Simulation summary

## HfO2 on In-terminated InP(001), P atom (bonded to 4 In at 2.55 to 2.56 Å; 7.9 Å into the InP from the interface) in a stack
HSE06 results
remark: one small model of the interface
P IAO charge (ground state): -0.32 e

## SiO₂-covered Si(001) (model #3), added P atom (bonded to 3 Si at 2.24 to 2.30 Å; 0.8 Å into the Si from the interface) at a Si dangling bond (backed by three Si, a centre of the Pb family) with P in place of the Si (charge 0; 0.8 Å into the Si from the interface) in a stack
HSE06 results
remark: one small model of the interface
P IAO charge (ground state): -0.28 e